Calculated properties

RhRuMg2 [#59] by DFT-r2SCAN => magnetic moment per atom 0.00 μB/atom